DFT results

Ba2SnGe in Amm2, +2.25% biaxial strain in the (001) plane / HSEsol / average volume per atom 36.2 Å^3/atom
Ga2ScN3 in #44, same cell size and shape as ScIn2N3 / r2SCAN / εs 16.1